gas-phase dissociative electron attachment e⁻ + SiMe2Ph → SiMePh⁻ + CH3
functional: ωB97M-V//ωB97X-D3(BJ)
remark: not checked against measurements
0 K thermochemical limit for the reaction: 1.78 eV

gas-phase ion-pair formation e⁻ + Ir(allyl)(CO)2 → Ir(allyl)(CO)⁻ + CO⁺ + e⁻
functional: r2SCAN-D4//ωB97X-D3(BJ)
remark: not checked against measurements
0 K thermochemical limit for the reaction: 15.28 eV

the gas-phase dissociative ionization e⁻ + Mn(OAc) → Mn + OAc⁺ (rearranged) + 2 e⁻
functional: B2GP-PLYP-D3(BJ)//ωB97X-D3(BJ)
remark: not checked against measurements
0 K thermochemical limit for the reaction: 11.25 eV

polar dissociation of an isolated SiCl<sub>4</sub> molecule to SiCl<sub>3</sub>⁺ and Cl⁻ by electron impact
functional: r2SCAN-D4//ωB97X-D3(BJ)
remark: not checked against measurements
0 K thermochemical limit for the reaction: 8.94 eV

gas-phase dissociative ionization e⁻ + TiMe3 → TiMe2 + CH3⁺ + 2 e⁻
functional: CCSD(T)//ωB97X-D3(BJ)
remark: not checked against measurements
0 K thermochemical limit for the reaction: 12.68 eV

the gas-phase ion-pair formation e⁻ + Al(NCO)3 → Al(NCO)2⁺ + NCO⁻ + e⁻
functional: r2SCAN-D4//ωB97X-D3(BJ)
remark: not checked against measurements
0 K thermochemical limit for the reaction: 9.51 eV

F atom elimination from SnOF upon gas-phase electron capture to leave the SnO⁻ anion
functional: r2SCAN-D4//ωB97X-D3(BJ)
remark: not checked against measurements
0 K thermochemical limit for the reaction: 2.39 eV

gas-phase dissociative electron attachment e⁻ + 1-C4F8 → CF2CFCF2⁻ + CF3, parent molecule: octafluoro-1-butene
functional: ωB97M-V//ωB97X-D3(BJ)
remark: not checked against measurements
0 K thermochemical limit for the reaction: 2.30 eV

the gas-phase dissociative ionization e⁻ + GeH2(OMe) → GeH(OMe)⁺ + H + 2 e⁻
functional: PBE0-D3(BJ)//ωB97X-D3(BJ)
remark: not checked against measurements
0 K thermochemical limit for the reaction: 10.44 eV

electron-induced loss of a singly charged iodine cation from gas-phase AlF<sub>2</sub>I leaving neutral AlF<sub>2</sub> and 2 free electrons
functional: PBE0-D3(BJ)//ωB97X-D3(BJ)
remark: not checked against measurements
0 K thermochemical limit for the reaction: 13.77 eV

gas-phase dissociative ionization e⁻ + SiCpCl2 → SiCpCl⁺ + Cl + 2 e⁻
functional: CCSD(T)//ωB97X-D3(BJ)
remark: not checked against measurements
0 K thermochemical limit for the reaction: 10.70 eV

Sc(NH<sub>2</sub>)⁻ formation through loss of neutral NH<sub>2</sub> in DEA to gaseous Sc(NH<sub>2</sub>)<sub>2</sub>
functional: r2SCAN-D4//ωB97X-D3(BJ)
remark: not checked against measurements
0 K thermochemical limit for the reaction: 3.41 eV

gas-phase ion-pair formation e⁻ + V(iPr)Cl3 → V(iPr)Cl2⁺ + Cl⁻ + e⁻
functional: ωB97M-V//ωB97X-D3(BJ)
remark: not checked against measurements
0 K thermochemical limit for the reaction: 7.81 eV

electron ionization of gaseous Co(SiH<sub>3</sub>)(CO) with neutral loss of Co(SiH<sub>3</sub>) to leave CO⁺ and 2 free electrons
functional: CCSD(T)//ωB97X-D3(BJ)
remark: not checked against measurements
0 K thermochemical limit for the reaction: 15.41 eV

the gas-phase dissociative electron attachment e⁻ + Rh(acac)2 → Rh(acac)⁻ + acac, acac: acetylacetonato
functional: r2SCAN-D4//ωB97X-D3(BJ)
remark: not checked against measurements; a ground state's spin is unsure
0 K thermochemical limit for the reaction: 3.48 eV

the gas-phase dissociative ionization e⁻ + CHBr3 → CBr3 + H⁺ + 2 e⁻
functional: r2SCAN-D4//ωB97X-D3(BJ)
0 K thermochemical limit for the reaction: 17.33 eV

gas-phase dissociative ionization e⁻ + Fe(OH)(Me-amd) → Fe(OH)⁺ + Me-amd + 2 e⁻, Me-amd: N,N'-dimethylacetamidinato
functional: PBE0-D3(BJ)//ωB97X-D3(BJ)
remark: not checked against measurements
0 K thermochemical limit for the reaction: 11.54 eV

the gas-phase ion-pair formation e⁻ + Ti(SiH3)Cl3 → Ti(SiH3)Cl2⁺ (rearranged) + Cl⁻ + e⁻
functional: ωB97M-V//ωB97X-D3(BJ)
remark: not checked against measurements; unsure, as CCSD(T) disagrees
0 K thermochemical limit for the reaction: 8.13 eV

dissociative electron attachment to gas-phase Nb(SH)<sub>2</sub> forming SH⁻ and Nb(SH)
functional: B2GP-PLYP-D3(BJ)//ωB97X-D3(BJ)
remark: not checked against measurements
0 K thermochemical limit for the reaction: 1.60 eV

the gas-phase dissociative electron attachment e⁻ + ZnHF → ZnH + F⁻
functional: ωB97M-V//ωB97X-D3(BJ)
remark: not checked against measurements
0 K thermochemical limit for the reaction: 2.14 eV

gas-phase dissociative electron attachment e⁻ + YHEt2 → YHEt + C2H5⁻
functional: PBE0-D3(BJ)//ωB97X-D3(BJ)
remark: not checked against measurements
0 K thermochemical limit for the reaction: 3.10 eV

gas-phase dissociative electron attachment e⁻ + Si(OtBu)3 → Si(OtBu)2 + OtBu⁻
functional: ωB97M-V//ωB97X-D3(BJ)
remark: not checked against measurements
0 K thermochemical limit for the reaction: 1.04 eV

dissociative electron attachment to gas-phase LaH<sub>2</sub>(OH) yielding H⁻ and LaH(OH)
functional: r2SCAN-D4//ωB97X-D3(BJ)
remark: not checked against measurements
0 K thermochemical limit for the reaction: 2.07 eV

gas-phase ion-pair formation e⁻ + SnMe3(OCH2CF3) → SnMe3⁺ + OCH2CF3⁻ + e⁻
functional: ωB97M-V//ωB97X-D3(BJ)
remark: not checked against measurements
0 K thermochemical limit for the reaction: 7.60 eV